DFT results

Ga_Si defect near the interface between amorphous SiO2 and the amorphous InGaZnO4 beneath it, at a depth of 1.9 Å in amorphous SiO2 from interface 1, 4-fold coordinated by O | r2SCAN meta-GGA (remark: one site in one model; the same calculation in HSE06 missed its lab check) | transition level above valence band of amorphous InGaZnO4 (0/-1): 0.67 eV